Calculated properties

* WSi2 in No. 139, Ta diffusing by the vacancy mechanism, replacing tungsten, with a tungsten-site vacancy as its partner: PBEsol on r2SCAN geometries (remark: the same calculation in r2SCAN missed its lab check; may not be converged with the cell's size; a structure wasn't relaxed in its final electronic state; an upper bound) diffusion activation energy at constant vacancy concentration 6.95 eV
* HfN in No. 225, Mn diffusing by the vacancy mechanism, replacing hafnium, with a hafnium-site vacancy as its partner: r2SCAN (remark: this method missed its lab check) diffusion activation energy at constant vacancy concentration 3.70 eV
* CuAl2 in No. 140, Mn diffusing by the vacancy mechanism, replacing aluminum, with an aluminum-site vacancy as its partner: r2SCAN (remark: this method missed its lab check; an upper bound) diffusion activation energy at constant vacancy concentration 0.58 eV
* Ti2CN in I41/amd, Ag migration by the vacancy mechanism, an ordered alloy, on Ti's site, paired with a vacancy of Ti: r2SCAN (remark: this method missed its lab check) diffusion activation energy at constant vacancy concentration 3.73 eV
* NiAl in No. 221, Ti diffusing by the vacancy mechanism, replacing aluminum, with an aluminum-site vacancy as its partner: optB86b-vdW on r2SCAN geometries (remark: the same calculation in r2SCAN missed its lab check; an upper bound) diffusion activation energy at constant vacancy concentration 1.69 eV
* RuAl in Pm-3m, Mo migration by the vacancy mechanism, on Al's site, paired with a vacancy of Al: PBEsol on r2SCAN geometries (remark: the same calculation in r2SCAN missed its lab check; the vacancy wasn't relaxed in its final electronic state) diffusion activation energy at constant vacancy concentration 4.04 eV
* MoC in No. 187, Al diffusing by the vacancy mechanism, replacing carbon, with a carbon-site vacancy as its partner: RPBE on r2SCAN geometries (remark: the same calculation in r2SCAN missed its lab check; an upper bound) diffusion activation energy at constant vacancy concentration 1.81 eV
* Ti2N in No. 136, Ru diffusing by the vacancy mechanism, replacing titanium, with a titanium-site vacancy as its partner: r2SCAN (remark: this method missed its lab check) diffusion activation energy at constant vacancy concentration 2.30 eV
* IrO2 in P42/mnm, W migration by the vacancy mechanism, on Ir's site, paired with a vacancy of Ir: r2SCAN (remark: this method missed its lab check; a lower path may be missing) diffusion activation energy at constant vacancy concentration 3.65 eV
* TiAl3 in I4/mmm, Si migration by the vacancy mechanism, on Al's site, paired with a vacancy of Al: r2SCAN (remark: this method missed its lab check; an upper bound) diffusion activation energy at constant vacancy concentration 1.01 eV
* MoSi2 in No. 139, Zn diffusing by the vacancy mechanism, replacing silicon, with a silicon-site vacancy as its partner: PBEsol on r2SCAN geometries (remark: the same calculation in r2SCAN missed its lab check; may not be converged with the cell's size) diffusion activation energy at constant vacancy concentration 0.89 eV
* NbN in P-6m2, Mo migration by the vacancy mechanism, on Nb's site, paired with a vacancy of Nb: PBEsol on r2SCAN geometries (remark: the same calculation in r2SCAN missed its lab check) diffusion activation energy at constant vacancy concentration 3.20 eV
* W2C in No. 162, Cu diffusing by the vacancy mechanism, replacing tungsten, with a tungsten-site vacancy as its partner: PBEsol on r2SCAN geometries (remark: the same calculation in r2SCAN missed its lab check) diffusion activation energy at constant vacancy concentration 2.66 eV
* TaC in Fm-3m, Pt migration by the vacancy mechanism, on C's site, paired with a vacancy of C: PBEsol on r2SCAN geometries (remark: the same calculation in r2SCAN missed its lab check) diffusion activation energy at constant vacancy concentration 3.23 eV
* Ta2C in No. 164, Al diffusing by the vacancy mechanism, replacing tantalum, with a tantalum-site vacancy as its partner: RPBE on r2SCAN geometries (remark: the same calculation in r2SCAN missed its lab check) diffusion activation energy at constant vacancy concentration 2.75 eV
* WC in No. 187, Ni diffusing by the vacancy mechanism, replacing tungsten, with a tungsten-site vacancy as its partner: r2SCAN (remark: this method missed its lab check) diffusion activation energy at constant vacancy concentration 2.83 eV